[PBEsol] BiTaO4 (C2): median optical transition energy = 5.746 eV
[TM] lanthanum aluminum gallium oxide (LaAlGa₂O₆) (#148): harmonic mean of the directional hole effective masses = 1.622 m_e
[TASK] lithium lanthanum arsenide (Li₃LaAs₂) (#164): theoretical bandgap energy = 1.29 eV
[PBEsol] Zr4C2SbS (P-6m2) (remark: doubtful): phonon-limited electrical resistivity ρc at 300 K = 47.69 μΩ cm